PET-MAD-S 1.6 (machine-learned potential) gives the point defect V_Mo^{0} (next to 4 Se and 2 Te) in TaMoSe3Te (Pmm2, orthorhombic) (vs. pure elements, 24 atoms/cell) (remark: doubtful: it includes the strain energy of another functional's geometry) a ΔEf of 3.57 eV.
PET-OMAD-S (machine-learned potential) predicts that the point defect V_Al^{0} in ordered In0.6Al0.4As (C2/m, monoclinic) (vs. pure elements, 30 atoms/cell) has a ΔEf of 1.75 eV.
PBEsol gives the point defect Se_P (next to 2 Al and 2 B) in ordered Ga0.5Al1.5BP3 (C2, monoclinic) (1 out of 18) (remark: doubtful) a substitution energy E_sub of 0.51 eV.
WC predicts that beta1-Cu3Al has a density of states N(E) averaged over approximately EF ± 0.4 eV of 0.269 states/eV per atom.
WC gives Sc4Zr5 intermetallic (I4/mmm, tetragonal) a density of states N(E) averaged over approximately EF ± 0.2 eV of 1.417 states/eV per atom.
r2SCAN predicts that Ag2HgSnSTe3 (Cm, monoclinic) has a lattice parameter a of 8.811 Å, a b-axis lattice constant of 9.011 Å and a lattice parameter c of 7.679 Å.
r2SCAN+rVV10 gives the point defect Mo_Ti in TiIrRhIn intermetallic (I-4m2, tetragonal) (1 out of 8) a density of states N(E) averaged over approximately EF ± 0.4 eV of 0.377 states/eV per atom, a degree of spin polarisation around EF of 13.76 % and a maximum site-projected spin moment of 0.865 μ_B.
N12 gives CrHfCN (P4/mmm, tetragonal) a density of states N(E) averaged over approximately EF ± 0.4 eV of 0.349 states/eV per atom and a maximum site-projected spin moment of 2.311 μ_B.
r2SCAN predicts that the point defect C_i^{0} in AuCu14Zn intermetallic (Amm2, orthorhombic) (vs. pure elements, 48 atoms/cell) has a ΔEf of 2.36 eV.
mBEEF predicts that the (001) surface plane of barium indium oxide (Ba4InO) (I41/a, tetragonal) (d_slab = 18.0 Å) has a density of states N(E) averaged over approximately EF ± 0.2 eV of 1.012 states/eV per atom.
HSE06 gives L21 TiPd2Sn a theoretical energy gap of 0.00 eV.
PBEsol+DMFT predicts that the (110) surface plane of ruthenium iridium silicide (Ru2IrSi3) (P4/mmm, tetragonal) (d_slab = 4.2 Å) has a theoretical energy gap of 0.00 eV.